DFT results

Q: What does DFT (r2SCAN) give for N on O's site next to interstitial Cu in alpha-quartz SiO2 (space group P3221) (in its lowest form at each charge) (remark: one charge would lose its carrier to a band; not checked against measurements)?
A: The (+2/+1) double donor level above the valence band is -0.05 eV, the pressure coefficient of the energy separation from the VBM up to the (+2/+1) level is 51 meV/GPa and the d[EC − ε(+2/+1)]/dP is 42 meV/GPa.

Task: estimate the scalar-relativistic MP2 result for an isolated neutral Ga–Ba atom pair (most stable electronic state found, E = 0 for the dissociated atoms) (remark: not checked against measurements).
Answer: pair interaction energy at an interatomic distance of 2.6 Å -0.012 eV

Q: What does DD-RSH-CAM give for tantalum on the dysprosium site in cubic dysprosium oxide (substitutional on Wyckoff letter d (multiplicity 24), surrounded by 6 oxygen atoms averaging 2.28 Å away) (remark: a charge may not be stable)?
A: The ZPL position for hole capture by a center of charge +1 is 5.57 eV, the E_rel (h⁺ capture at q = +1) is 1.15 eV, the average vibrational quantum for hole capture by a center of charge +1 is 75 meV, the lower bound on the Huang–Rhys factor S for hole capture in charge state +1 is 15.3, the classical activation energy for non-radiative capture of a hole by the defect with charge +1 is 4.26 eV and the PL peak position for radiative hole capture by the +1 charge state is 4.42 eV.

Task: estimate the r²SCAN ΔSCF on HSE06 geometries result for an O atom (bonded to 2 Si at 1.62 Å with an angle of 121°; 5.1 Å into the amorphous SiO2 from the interface) in a stack of SiO2 on Si0.75Ge0.25(110) strained to Si (remark: atoms' shifts narrowly missed their lab check; one small model of the interface).
Answer: oxygen 1s binding energy minus its average over the interior of the amorphous SiO₂ layer -0.07 eV

Task: estimate the HSE06 on r²SCAN+rVV10 geometries result for a 3-layer stack of H-MoTe2 in AbA BcB CaC stacking (sites lettered from the bottom, anions in capitals, in an applied vertical field D/ε0, positive upward, atoms held fixed, steps are vacuum above minus below, without the applied field's own drop) (remark: not checked against measurements).
Answer: electrostatic potential step Δφ at -2 V/nm -3851.2 mV, electrostatic potential step Δφ at 0 V/nm -103.7 mV and electrostatic potential step Δφ at 2 V/nm 3643.0 mV

Task: estimate the r²SCAN+rVV10//rev-vdW-DF2 result for the overall reaction RuF₅(g) + (5/2) SiH(CH₃)₃(g) → Ru(s) + (5/2) SiF(CH₃)₃(g) + (5/2) HF(g) (remark: this method missed its lab check, putting depositions too far uphill).
Answer: electronic energy of reaction -7.72 eV, Gibbs free energy of reaction at 200 °C and 1 bar partial pressure of each gas -8.39 eV, Gibbs free energy of reaction at 300 °C and 1 bar partial pressure of each gas -8.55 eV and Gibbs free energy of reaction at 400 °C and 1 bar partial pressure of each gas -8.72 eV

Task: estimate the transition-state theory on optB88-vdW//r²SCAN+rVV10 result for the reaction Hf(NEtMe)4 → Hf(NEtMe)3* + NEtMe* (Hf(NEtMe)4 = tetrakis(ethylmethylamido)hafnium) at a full inhibitor layer of ethanol (bound by EtOH → C2H5O* + ½ H2; 4.7 per nm²), less one molecule per cell, on bare Cu(111) (1.48 nm² cell, gas at 10 Pa) (remark: not checked against measurements; from a constrained structure, not a true saddle; the inhibitors move aside, over an unknown barrier; with estimated vibrations).
Answer: activation energy for reaction out of the adsorbed state from the Arrhenius equation at 250 °C 0.52 eV, log10 of the first-order rate constant for reaction of the adsorbed species, in s⁻¹, at 250 °C 5.9 and log10(forward TOF / s⁻¹) at 250 °C, without the back reaction 0.3

Q: What does PBEsol on HSE06 geometries give for interstitial F next to interstitial H in monoclinic ZrO2 (space group P21/c) (charge -1, spin 1/2, about C1 symmetry, nucleus: Zr with 7 O at 2.11 to 2.30 Å and 1 H at 2.43 Å, with the most spin) (remark: hardly checked against measurements for such a metal; this charge is never the stable one; much of the isotropic part may be the PAW potential's error; the isotropic part is numerically unsure by about 3 MHz; the orbital term is left out, and may be large; the isotropic part lacks core polarization)?
A: The isotropic hyperfine parameter a for zirconium-91 is 39.3 MHz.

Q: What does HSE06 on r²SCAN geometries give for an O atom (bonded to 3 In at 2.09 to 2.17 Å) in amorphous InGaZnO4 of low density (5.53 g/cm³) (defect-free, quenched sample 1) (remark: such values missed their lab check; a learned potential made the glass)?
A: The ¹⁷O C_Q is 6.22 MHz.

Task: estimate the HSE06 ΔSCF on r²SCAN geometries result for an In atom (neighbours O at 2.08, 2.11, 2.11, 2.15 and 2.21 Å; nearest metal In at 3.12 Å; 2.4 Å from the defect) at interstitial H (charge +1; as a hydroxyl; nearest metals In at 2.4 Å, In at 2.4 Å, In at 2.8 Å, In at 2.9 Å and In at 3.3 Å) in In₂O₃ in the amorphous phase (remark: not checked against measurements; a learned potential made the glass; without the cell's charged background, about 0.2 eV higher per unit of positive charge).
Answer: core-electron binding energy shift ΔCEBE of In 3d from the In mean in the defect-free film 0.12 eV

Q: What does transition-state theory on r²SCAN-D4//PBE0-D3(BJ) give for the gas-phase reaction MoEt6 → MoHEt5 + C2H4 (remark: not checked against measurements)?
A: The log10 of the high-pressure-limit unimolecular rate constant k∞ in s⁻¹ at 200 °C is 3.1, the log10 of the high-pressure-limit unimolecular rate constant k∞ in s⁻¹ at 300 °C is 5.0 and the log10 of the high-pressure-limit unimolecular rate constant k∞ in s⁻¹ at 400 °C is 6.3.

Task: estimate the DD-r²SCAN result for iron on the gallium site in beta-gallium oxide (Ga site surrounded by 6 O atoms averaging 2.00 Å away, m_tot(q = 0) = 5 μB, m_tot(q = -1) = 4 μB) (remark: the host also self-traps holes; this level is far from its measurements; such values missed their lab check).
Answer: emission FWHM at 0 K for hole capture in charge state -1 0.59 eV

Q: What does ωB97M-V/SMD//B3LYP-D4 give for the aqueous cleavage of the Si-Si bond of SiH2(OH)-SiH2BH3⁻ (a cluster model of boron-doped silicon) by HF (microsolvated by 3 extra waters, 1 mol/L etchant, associative route) (remark: this method missed its lab check; the change with temperature is unreliable)?
A: The Gibbs free energy barrier at 80 °C (largest rise from the reactants or any preceding minimum) is 146.9 kJ/mol and the log10 of the pseudo-first-order Eyring rate constant per bond in s⁻¹ at 80 °C and 1 mol/L etchant is -8.9.

Task: estimate the rev-vdW-DF2 result for the surface reaction AlF(ads) → Al(ads) + F(ads) on Al/Ni-terminated NiAl(110).
Answer: r(Al···F) of the scissile bond in the transition structure 2.58 Å, ν‡ (magnitude of the imaginary frequency, fixed slab) 95 cm-1, total net Bader charge of the adsorbed species in the TS geometry -0.11 e and ZPE correction to the forward barrier -0.03 eV

Task: estimate the r²SCAN + T-matrix and Boltzmann transport result for a vacancy on Ge's site in rutile GeO2 (space group P42/mnm) (charge -4, no free-carrier scattering, 1e20 defects/cm³, averaged over directions) (remark: this method missed its lab check on dopants that give free carriers; the defect's scattering is probably a little low; the change in the bonds probably reaches beyond the atoms calculated; a lower structure may have been missed; this charge state may not be the stable one).
Answer: reduction in lattice thermal conductivity at 300 K 35 % and defect-induced thermal resistivity at 300 K 10 m K/kW

Task: estimate the DD-r²SCAN result for a defect pair of a nitrogen vacancy defect and silicon on the gallium site in wurtzite gallium nitride (space group P6₃mc) (net magnetization 1 μB (q = +3), 0 μB (q = +2), metastable geometry for q = +3) (remark: one charge is never the lowest (negative U); the pair isn't bound at some charges; such values missed their lab check).
Answer: E_rel (q = +3, from the q = +2 geometry) 0.85 eV, electron–phonon coupling strength (Huang–Rhys factor) in charge state +3, from the geometry of charge state +2 30, effective phonon frequency ħΩ for charge state +3 in the +3/+2 configuration coordinate diagram 25 meV, E_rel (q = +2, from the q = +3 geometry) 0.96 eV, electron–phonon coupling strength (Huang–Rhys factor) in charge state +2, from the geometry of charge state +3 30 and effective phonon frequency ħΩ for charge state +2 in the +3/+2 configuration coordinate diagram 29 meV

Q: What does HSE06 on r²SCAN+rVV10 geometries give for a vertical stack of monolayer WS₂ (top) and polar monolayer CuBiP₂S₆ (bottom) (2×2/1×1 interface, polar sheet strained to commensurability, its P toward WS₂, Cu-side contact) (remark: not checked against measurements)?
A: The computed VBM–CBM gap is 2.27 eV.

Q: What does r²SCAN on r²SCAN+rVV10 geometries give for a C atom (in C5H14AlO; bonded to 3 H and Al; one of 2 alike) of reacted AlMe2(OiPr) (turned into C5H14AlO (with H from the slab, on O)) on TiN(111) with a mixed O/OH termination (O:OH = 2:1) filling all sites of the next N layer (coverage 1.08 × 10¹⁴ cm⁻²) (remark: an idealized termination; other products may be lower)?
A: The ground-state QTAIM charge of C is -0.73 e and the initial-state ΔBE(C 1s) range across like atoms (max − min) is 0.07 eV.

Task: estimate the r²SCAN+rVV10 result for an F atom (bonded to Si; F-Si 1.62 Å) of intact adsorbed SiF4 on amorphous Si₃N₄ (NH₂: 4.3 nm⁻², NH: 4.3 nm⁻²) (coverage 0.86 × 10¹⁴ cm⁻²) (remark: one small patch, and a learned potential made the glass; the surface is metastable, as it has a lower form; at best metastable, as a reacted form is lower).
Answer: height h above the top non-H atom of the adsorbate-free slab 1.3 Å

Q: What does CCSD(T)//ωB97X-D3(BJ) give for dissociative electron attachment to gas-phase RuH₂Cl yielding RuH₂⁻ + Cl (remark: not checked against measurements; a species has a lower, rearranged form)?
A: The thermochemical threshold at 0 K is 2.33 eV.

Task: estimate the LDA on r²SCAN+rVV10 geometries result for Y_Hf–V_O complex at the 180° (010) domain wall in orthorhombic Pca2_1 HfO₂ (Pbca-like wall with tetragonal mode reversed and polar layers in registry, q = +1, defect pair at (0, 0, 0) and (-0.25, -0.25, 0.25) in the nonpolar parent cell, 3-fold coordinated O site, one pair per 53 Å² of wall, wall motion with O passing through the cation plane) (remark: not checked against measurements).
Answer: barrier to domain-wall motion in the defect-free reference, same wall area 0.840 eV

Task: estimate the optB88-vdW//rev-vdW-DF2 result for Mo(CO)₆ on the (110) surface of molybdenum precovered with 9.1 CO species per nm² (simulation cell of 1.75 nm² in the surface plane) (remark: the same calculation in rev-vdW-DF2 missed its lab check on clean surfaces).
Answer: adsorbate binding energy (negative = attractive) -2.40 eV and change in adsorption energy relative to the clean surface (positive = weaker binding) 2.00 eV

Task: estimate the hybrid DFT (HSE06) result for an interstitial iron atom in cubic aluminum arsenide (chemical potentials referenced to the elemental phases) (remark: a lower state may be missing; a hybrid suits this metal reservoir poorly; not checked against measurements).
Answer: ΔHf (EF = E_VBM + Eg/2) 1.52 eV, most stable charge state with the Fermi level at midgap 1 e, formation energy in the +2 charge state with the Fermi level at the valence band maximum 0.12 eV, formation energy in the +1 charge state with the Fermi level at the valence band maximum 0.48 eV and formation energy in the 0 charge state with the Fermi level at the valence band maximum 2.24 eV

Q: What does PBE0-D3(BJ)//ωB97X-D3(BJ) give for the gas-phase dissociative ionization e⁻ + NiPr → iPr + N⁺ + 2 e⁻ (parent molecule: isopropylnitrene) (remark: not checked against measurements)?
A: The thermochemical threshold at 0 K is 17.87 eV.

Q: What does B2GP-PLYP-D3(BJ)//ωB97X-D3(BJ) give for the gas-phase dissociative electron attachment e⁻ + CoOCl → CoO + Cl⁻ (remark: not checked against measurements; spin-contaminated)?
A: The thermochemical threshold at 0 K is 1.20 eV.

Q: What does LAK on r²SCAN geometries give for interstitial H (charge 0; as H on metal; nearest metals Ga at 1.9 Å, Ga at 2.5 Å, In at 2.7 Å, Ga at 2.7 Å and In at 2.7 Å) in amorphous InGaO_x (In/Ga = 1/1) (remark: not checked against measurements; a learned potential made the glass; this form is never the stable one in HSE06)?
A: The rms width of the whole ESR spectrum from In, Ga and H hyperfine coupling is 25.3 mT, the RMS field spread σB of the whole In, Ga and H EPR hyperfine pattern about its center of gravity (largest single-nucleus contribution excluded) is 14.9 mT and the spin participation number divided by the number of atoms in the cell (N ≈ 180) is 0.024.

Q: What does rev-vdW-DF2 give for the reaction Rh(cyclo[CCH2CH2CHCHCH2CH2CH])* → Rh* + cyclo[CCH2CH2CHCHCH2CH2CH]* on Rh(211) (remark: DFT didn't follow the whole path; the saddle is mainly another motion than the bond's breaking)?
A: The r(Rh···C) of the scissile bond in the transition structure is 3.12 Å, the ν‡ (magnitude of the imaginary frequency, fixed slab) is 108 cm-1, the total net Bader charge of the adsorbed species in the TS geometry is -0.23 e and the ZPE correction to the forward barrier is -0.10 eV.

Q: What does harmonic transition-state theory on optB88-vdW//rev-vdW-DF2 give for Co(cyclo[C(CHCH₃)CHCHCHCH])* → Co* + cyclo[C(CHCH₃)CHCHCHCH]* on Al/Co-terminated CoAl(110) (remark: the same calculation in rev-vdW-DF2 missed its lab check on barriers; the program warned about an electronic state; the barrier may be far too high, as the path may not begin at the reactant's lowest pose)?
A: The log₁₀ of the forward rate constant kf (s⁻¹) at 200 °C is 3.9, the log₁₀ of the forward rate constant kf (s⁻¹) at 300 °C is 5.5, the log₁₀ of the forward rate constant kf (s⁻¹) at 400 °C is 6.6 and the log10 of the site-normalized backward rate constant in s⁻¹ at unit coverages, 300 °C is 8.7.

Q: What does RPBE//rev-vdW-DF2 give for the elementary step Ni(CH₃C(O)CHC(CH₂)O)(ads) → Ni(ads) + CH₃C(O)CHC(CH₂)O(ads) on the mixed Ni/Si-terminated NiSi(111) surface (remark: this method puts whole depositions too far uphill)?
A: The ΔE of reaction with adsorbates at infinite separation is -0.28 eV.

Q: What does r²SCAN+rVV10//rev-vdW-DF2 give for MoOCl₃* → MoCl₃* + O* on the Si-terminated tetragonal MoSi₂(112) surface (remark: this method puts whole depositions too far uphill)?
A: The ΔE of reaction with adsorbates at infinite separation is -1.16 eV.

Q: What does r²SCAN+rVV10 give for a bilayer of WSSe (S-W-Se from the bottom) sliding from AbA BcB to AbA CaC stacking (stacking sequence read from the bottom up, capital letters denote anions) (remark: not checked against measurements)?
A: The energy barrier for sliding out of AbA CaC stacking is 11.38 meV per unit cell and the peak interlayer shear stress (out of AbA BcB stacking) is 477 MPa.

Q: What does RPBE//rev-vdW-DF2 give for Si₃H₈* + Cl* → SiH₃SiH₂SiH₂* + HCl* on Si-terminated TaSi₂(101̄2) (remark: not checked against measurements)?
A: The ΔE of reaction with adsorbates at infinite separation is 0.43 eV.